Task: estimate the ωB97M-V/SMD//B3LYP-D4 with no outer waters result for [Sn(C2H8NO)(OH)(H2O)3]²⁺(aq) (roughly square pyramidal, singlet, ligand bound by 1 alcohol OH, protonated at amine N and coordinated alcohol O; ligand, in any protonation state: ethanolamine).
Answer: Wiberg bond order from Sn to the ligand's alcohol OH 0.26, Wiberg bond order from Sn to hydroxide 0.61, lowest Wiberg bond order from Sn to water 0.11 and highest Wiberg bond order from Sn to water 0.28